| Formula | Space group | System | Method | Remark | Energy of formation [eV] |
|---|---|---|---|---|---|
| HfPtSi₂ | Pmn2₁ | neutral Pt vacancy defect (Vac_Pt), 32 atoms per supercell, pure elements as reference | MACE-MPA-0 (machine-learned potential) | - | 1.66 |
| Li₂MgIrO₄ | P2/m | neutral Li vacancy defect (Vac_Li) (site 2 of 2), 32 atoms per supercell, pure elements as reference | MACE-MPA-0 (machine-learned potential) | - | 3.30 |
| In₂SnBr₂I₂ | P1̄ | neutral Sn on the In site (Sn_In), 35 atoms per supercell, pure elements as reference | DFT (r2SCAN) | doubtful: it includes the strain energy of another functional's geometry | 1.53 |
| GaAl₆PAs₆ | R3m | neutral Al vacancy defect (Vac_Al) (site 3 of 6), 42 atoms per supercell, pure elements as reference | PET-MAD-S 1.6 (machine-learned potential) | - | 4.47 |
| ordered Sn₀.₄₃₇₅Ge₀.₅₆₂₅ | Cm | neutral Ge vacancy defect (Vac_Ge) (site 3 of 9), Sn-rich environment, 48 atoms per supercell | MACE-MPA-0 (machine-learned potential) | doubtful: a label or description may not fit the structure that was computed | 0.09 |
| Sn₄PtSe₁₀ | P3̄m1 | neutral native Se interstitial (Seᵢ), 45 atoms per supercell, pure elements as reference | SevenNet-0 (machine-learned potential) | doubtful: it includes the strain energy of another functional's geometry | 1.08 |
| Mg₃CuAl₃Ge₂ | P31m | neutral Ge on the Mg site (Ge_Mg), 27 atoms per supercell, pure elements as reference | PET-MAD-S 1.6 (machine-learned potential) | - | 1.23 |
| PbCd₅S₃Se₃ | Cm | neutral S vacancy defect (Vac_S) (next to 4 Cd), 36 atoms per supercell, pure elements as reference | r2SCAN+rVV10 | doubtful: it includes the strain energy of another functional's geometry | 3.12 |